First-principles data

| crystal | symmetry | system | method | remark | result |
|---|---|---|---|---|---|
| Hf₂S₂SeTe | Cm | - | LDA | - | density of states within about 0.4 eV of the Fermi level 0.183 states/eV per atom |
| MgVPCl | P4/mmm | -2.25% biaxial strain in the (001) plane, other dimensions held | LDA (VWN) | doubtful | density of states within about 0.4 eV of the Fermi level 0.703 states/eV per atom |
| TaNb₂ZrSi₈ | C222 | biaxially strained by +3.6% in the (001) plane | r²SCAN | - | density of states within about 0.4 eV of the Fermi level 0.308 states/eV per atom; energy relative to the unstrained cell 50.85 meV/atom; mean in-plane stress, positive in tension 13.99 GPa |
| MoTi₃S₈ | P-6m2 | uniaxially strained by +0.8% along [11-20] | GFN1-xTB (tight binding) | - | density of states within about 0.4 eV of the Fermi level 0.540 states/eV per atom; energy relative to the unstrained cell 0.460 meV/atom; uniaxial stress, positive in tension 0.873 GPa |
| Hf₃WO₈ | C2/m | - | AM05+U | - | density of states within about 0.4 eV of the Fermi level 0.523 states/eV per atom |
| HfWS₄ | P-3m1 | using the WMoS₄ cell parameters | SCAN | - | density of states within about 0.4 eV of the Fermi level 0.135 states/eV per atom |
| TaHfVC₃ | P-3m1 | uniaxially strained by -1.6% along [0001] | GGA-PBE | - | density of states within about 0.4 eV of the Fermi level 0.334 states/eV per atom; energy relative to the unstrained cell 4.072 meV/atom; uniaxial stress, positive in tension -7.246 GPa |
| In₂CuO₄ | Fd-3m | - | LDA | - | density of states within about 0.4 eV of the Fermi level 0.577 states/eV per atom; spin polarisation near the Fermi level -57.14 %; largest spin moment on one atom 0.594 μB |